According to GGA-PBEsol, a germanium atom occupying a gallium lattice site (GeGa) in tetragonal GaNiPd [P4/nmm] (on 1 of 8 sublattice sites) has a substitution energy of -0.3 eV. At the HSE level, a chlorine atom occupying a tellurium lattice site (ClTe) in tetragonal ScSbTe [I4/mmm] (on 1 of 10 sublattice sites) (remark: doubtful) shows a substitution energy of -0.8 eV. According to SevenNet-0 (machine-learned potential), a gallium atom occupying a mercury lattice site (GaHg) (next to 2 Se and 2 Te) in monoclinic Hg₄Cd₂Se₃Te₃ [Cm] (on 1 of 12 sublattice sites) has a substitution energy of -0.6 eV. According to HSE, a chromium atom occupying a manganese lattice site (CrMn) in rhombohedral MnNa₂TeO₆ [R3] (on 1 of 4 sublattice sites) (remark: doubtful: it includes the strain energy of another functional's geometry) has a substitution energy of -0.5 eV.